Calculated properties

r2SCAN + T-matrix and Boltzmann transport predicts that Cu on C's site in 3C-SiC (F-43m) (charge +2, 1 unpaired electron, no free-carrier scattering, 1e20 defects/cm³) (remark: this method missed its lab check on dopants that give free carriers; the defect's scattering is probably a little low; leaves out scattering by the defect's spin or reorientation; rough, as its electronic state depends on the k-points) has a mean phonon-defect scattering rate at 2 THz (force-constant perturbation only) of 2.6 ns⁻¹, a mean phonon-defect scattering rate at 3 THz (force-constant perturbation only) of 36 ns⁻¹, a mean phonon-defect scattering rate at 4 THz (force-constant perturbation only) of 540 ns⁻¹, a mean phonon-defect scattering rate at 6 THz (force-constant perturbation only) of 260 ns⁻¹, a mean phonon-defect scattering rate at 8 THz (force-constant perturbation only) of 170 ns⁻¹ and a mean phonon-defect scattering rate at 12 THz (force-constant perturbation only) of 130 ns⁻¹.
HSE06 (partly with r2SCAN force constants) + T-matrix and Boltzmann transport predicts that an As-on-O substitution (As_O) in α-Al2O3 (No. 167) (neutral, 1 unpaired electron, 1e20 defects/cm³) (remark: the same calculation in r2SCAN missed its lab check; leaves out scattering by the defect's spin or reorientation) has a mean phonon-defect scattering rate at 2 THz (force-constant perturbation only) of 2.6 ns⁻¹, a mean phonon-defect scattering rate at 3 THz (force-constant perturbation only) of 19 ns⁻¹, a mean phonon-defect scattering rate at 4 THz (force-constant perturbation only) of 160 ns⁻¹, a mean phonon-defect scattering rate at 6 THz (force-constant perturbation only) of 230 ns⁻¹, a mean phonon-defect scattering rate at 8 THz (force-constant perturbation only) of 190 ns⁻¹ and a mean phonon-defect scattering rate at 12 THz (force-constant perturbation only) of 220 ns⁻¹.
r2SCAN + T-matrix and Boltzmann transport predicts that a Fe-on-Al substitution (Fe_Al) in zinc-blende AlSb (neutral, 5 unpaired electrons, 1e20 defects/cm³) (remark: this method missed its lab check; leaves out scattering by the defect's spin or reorientation) has a mean phonon-defect scattering rate at 0.5 THz (force-constant perturbation only) of 0.033 ns⁻¹, a mean phonon-defect scattering rate at 1 THz (force-constant perturbation only) of 0.61 ns⁻¹, a mean phonon-defect scattering rate at 1.5 THz (force-constant perturbation only) of 5.0 ns⁻¹, a mean phonon-defect scattering rate at 2 THz (force-constant perturbation only) of 14 ns⁻¹ and a mean phonon-defect scattering rate at 3 THz (force-constant perturbation only) of 27 ns⁻¹.
r2SCAN + T-matrix and Boltzmann transport predicts that Ta on In's site in ZnInGaO4 (R3m) (ordered model, charge +2, no free-carrier scattering, 1e20 defects/cm³) (remark: this method missed its lab check on dopants that give free carriers; the defect's scattering is probably a little low; the real, disordered material conducts heat much less well) has a mean phonon-defect scattering rate at 1 THz (force-constant perturbation only) of 0.23 ns⁻¹ and a mean phonon-defect scattering rate at 1.5 THz (force-constant perturbation only) of 1.6 ns⁻¹.
PBEsol (partly with r2SCAN force constants) + T-matrix and Boltzmann transport gives the Cr interstitial (Cr_i) in 2H-AlN (charge +3, 3 unpaired electrons, no free-carrier scattering, 1e20 defects/cm³) (remark: the same calculation in r2SCAN missed its lab check on dopants that give free carriers; the defect's scattering is probably a little low; leaves out scattering by the defect's spin or reorientation) a mean phonon-defect scattering rate at 2 THz (force-constant perturbation only) of 0.84 ns⁻¹, a mean phonon-defect scattering rate at 3 THz (force-constant perturbation only) of 7.9 ns⁻¹, a mean phonon-defect scattering rate at 4 THz (force-constant perturbation only) of 100 ns⁻¹, a mean phonon-defect scattering rate at 6 THz (force-constant perturbation only) of 100 ns⁻¹, a mean phonon-defect scattering rate at 8 THz (force-constant perturbation only) of 160 ns⁻¹ and a mean phonon-defect scattering rate at 12 THz (force-constant perturbation only) of 230 ns⁻¹.